Computed values

compound	space group	case	theory	remark	result
diffusion of the interstitial H in bulk diamond-cubic Si	-	charge +1	r2SCAN	not checked against measurements; no finite-size charge correction	migration energy 0.48 eV
tetragonal molybdenum nitride Mo<sub>2</sub>N	No. 141	Ta diffusing by the vacancy mechanism, occupying the Mo lattice site, associated with a missing Mo atom	r2SCAN	not checked against measurements; the host's order may not be its lowest; the perfect host can distort, which makes this less sure; a lower path may be missing; activation energies built on it missed their lab check	energy barrier for migration parallel to [100] 2.69 eV; E<sub>saddle</sub>,max (solute hops) − E<sub>min</sub> (solute–vacancy pair) 2.16 eV
diffusion of the Al vacancy in bulk RuAl	-	-	PBEsol	the same calculation in r2SCAN missed its lab check; not relaxed in its magnetic state	migration energy 2.68 eV
Ti2N	P42/mnm	Ag migration by the vacancy mechanism, on Ti's site, paired with a vacancy of Ti	PBEsol on r2SCAN geometries	not checked against measurements; activation energies built on it missed their lab check	energy barrier for migration parallel to [001] 2.49 eV; E<sub>m</sub> (3D), upper bound 2.62 eV; E<sub>saddle</sub>,max (solute hops) − E<sub>min</sub> (solute–vacancy pair) 0.71 eV
W	Im-3m	Al migration by the vacancy mechanism, on W's site, paired with a vacancy of W	r2SCAN	not checked against measurements	E<sub>m</sub> (3D) 2.12 eV; E<sub>saddle</sub>,max (solute hops) − E<sub>min</sub> (solute–vacancy pair) 0.69 eV; E<sub>b</sub>(solute–vacancy), with E<sub>b</sub> > 0 for attraction 0.24 eV
the Si vacancy on Si-terminated MnP-type PdSi(011)	-	ideal cut, lowest-energy termination	RPBE	the same calculation in r2SCAN missed its lab check on pure metals' adatoms; this ideal face wouldn't be stable in equilibrium	hopping barrier across [100] 1.08 eV; effective diffusion barrier across [100], formation energy plus migration barrier, stoichiometric crystal at 300 °C 1.30 eV
orthorhombic calcium silicide CaSi	No. 63	Ca-Si divacancy	r2SCAN	this method missed its lab check on diffusion in compounds; a lower path may exist; uses lower magnetic states in which it wasn't relaxed	E<sub>m</sub> (∥ a) 2.54 eV; Q<sub>a</sub> (E<sub>f</sub> + E<sub>m</sub>), stoichiometric crystal at 300 °C 4.68 eV; migration barrier along b 2.54 eV; b-axis diffusion activation energy, E<sub>f</sub> + E<sub>m</sub>, stoichiometric crystal at 300 °C 4.68 eV
diamond-cubic Ge	-	As<sub>i</sub> diffusion, path: the lowest for long-range travel, charge 0	r2SCAN	-	migration barrier 0.08 eV
diffusion of the Ni vacancy in bulk MnP-type NiSi	-	-	PBEsol	not checked against measurements	migration energy 2.02 eV
cubic Ni-Al compound NiAl	No. 221	Ni vacancy (V<sub>Ni</sub>) diffusion, matrix self-diffusion	PBEsol on r2SCAN geometries	not checked against measurements; an upper bound; activation energies built on it missed their lab check	E<sub>m</sub> (3D) 2.67 eV
Al2Lu	Fd-3m	Al vacancy	PBEsol	the same calculation in r2SCAN missed its lab check on diffusion in compounds	migration barrier 0.70 eV; sum of defect formation energy and migration barrier, stoichiometric crystal at 300 °C 2.31 eV
HfAl	Cmcm	Al vacancy	RPBE	the same calculation in r2SCAN missed its lab check on diffusion in compounds; a lower path may exist	migration barrier along b 4.96 eV; b-axis diffusion activation energy, E<sub>f</sub> + E<sub>m</sub>, stoichiometric crystal at 300 °C 6.97 eV
diffusion of the Co vacancy along the coincidence interface of Si-terminated CoSi2(111) with two sheets of graphene	-	3:7 coincidence cell, 10.9° rotation, graphene strained 0.1% and 0.1%	RPBE+D4	the same calculation in r2SCAN missed its lab check; an idealized interface; its dispersion energy is unsure; the saddle's electronic state is unsure	barrier height for diffusive migration along [-101] 1.67 eV; barrier height for diffusive migration along [1-21] 1.67 eV; lowest activation energy for migration along the boundary minus that in the bulk -1.13 eV; migration barrier in the easiest direction minus the bulk's, plus the segregation energy -1.45 eV
diffusion of the Ni vacancy along the coincidence interface of Si-terminated NiSi2(111) with Si-terminated 3C-SiC(111)	-	matched at 9:13 surface cells, rotated by 13.9°, SiC strained by 2.9% and 2.9%	r2SCAN	this method missed its lab check; an idealized interface	barrier height for diffusive migration along [-101] 1.86 eV; barrier height for diffusive migration along [1-21] 1.86 eV; lowest activation energy for migration along the boundary minus that in the bulk -0.37 eV; migration barrier in the easiest direction minus the bulk's, plus the segregation energy -0.95 eV
hexagonal molybdenum phosphide MoP	No. 187	Co diffusing by the vacancy mechanism, occupying the Mo lattice site, associated with a missing Mo atom	HSE06 on r2SCAN geometries	not checked against measurements; a hybrid on so coarse a k-mesh is unreliable in a metal; activation energies built on it missed their lab check	migration energy in the (001) plane 3.77 eV
tetragonal titanium aluminum nitride TiAlN<sub>2</sub>	No. 141	Co diffusing by the vacancy mechanism, alloy with ordered site occupancy, diffusing atom at a N lattice site, forming a pair with a missing N atom	r2SCAN	not checked against measurements; a lower path may be missing; activation energies built on it missed their lab check	E<sub>m</sub> (3D) 3.66 eV; E<sub>saddle</sub>,max (solute hops) − E<sub>min</sub> (solute–vacancy pair) 1.04 eV
diffusion of the Al vacancy along the coincidence interface of NiAl(110) with Ru(0001)	-	matched at 8:15 surface cells, rotated by 30°, Ru strained by -0.2% and -2.2%	PBEsol	the same calculation in r2SCAN missed its lab check; an idealized interface	barrier height for diffusive migration along [001] 1.54 eV; barrier height for diffusive migration along [1-10] 1.77 eV; lowest activation energy for migration along the boundary minus that in the bulk -0.37 eV; migration barrier in the easiest direction minus the bulk's, plus the segregation energy -0.78 eV
tetragonal tantalum silicide Ta<sub>2</sub>Si	No. 140	Ta-site vacancy	PBEsol	the same calculation in r2SCAN missed its lab check on diffusion in compounds	activation energy for migration within the ab plane 2.98 eV; basal-plane diffusion activation energy Q, E<sub>f</sub> + E<sub>m</sub>, stoichiometric composition at 300 °C 5.79 eV; migration barrier along c 2.98 eV; activation enthalpy for diffusion parallel to c, ΔH<sub>f</sub> + ΔH<sub>m</sub>, at stoichiometry and 300 °C 5.79 eV
MgO	Fm-3m	Al migration by the vacancy mechanism, path: the lowest for long-range travel, on Mg's site, paired with a vacancy of Mg, charge -1	PBEsol	not checked against measurements	migration barrier 2.20 eV
tetragonal Cu-Al compound CuAl<sub>2</sub>	No. 140	Fe diffusing by the vacancy mechanism, occupying the Al lattice site, associated with a missing Al atom	r2SCAN	not checked against measurements; an upper bound; a lower path may be missing; activation energies built on it missed their lab check	migration energy in the (110) plane 0.92 eV; E<sub>m</sub> (3D), upper bound 1.11 eV; E<sub>saddle</sub>,max (solute hops) − E<sub>min</sub> (solute–vacancy pair) 0.69 eV
diffusion of the Al self-interstitial in bulk RhAl	-	-	RPBE	the same calculation in r2SCAN missed its lab check	migration energy 0.18 eV
Al vacancy on Al/Ti-terminated D022 Al3Ti(112)	-	bulk-truncated surface	PBEsol	the same calculation in r2SCAN missed its lab check on pure metals' adatoms; its lowest form is Ti vacancy plus Ti on Al's site; this ideal face wouldn't be stable in equilibrium	E<sub>m∥</sub>, migration barrier in the [11-1] direction 1.55 eV; diffusion activation energy parallel to [11-1], including the defect formation energy, for the stoichiometric crystal at 300 °C 2.82 eV; E<sub>m</sub> along [11-1] (from the lowest metastable state on the path) 1.20 eV; hopping barrier across [11-1] 0.98 eV; effective diffusion barrier across [11-1], formation energy plus migration barrier, stoichiometric crystal at 300 °C 2.25 eV; hopping barrier across [11-1] measured from the deepest metastable state on the hop path 0.63 eV
tetragonal tantalum nitride Ta<sub>4</sub>N<sub>5</sub>	No. 87	Si<sub>i</sub> diffusion	r2SCAN	not checked against measurements	E<sub>m</sub> (3D) 4.37 eV; solution energy at the highest saddle point, relative to bulk Si 7.12 eV
orthorhombic titanium silicide TiSi<sub>2</sub>	No. 70	Li diffusing by the vacancy mechanism, replacing silicon, with a silicon-site vacancy as its partner, axes labelled in order of increasing length a, b, c	RPBE on r2SCAN geometries	not checked against measurements; activation energies built on it missed their lab check	E<sub>m</sub> (3D) 1.03 eV; E<sub>saddle</sub>,max (solute hops) − E<sub>min</sub> (solute–vacancy pair) 0.13 eV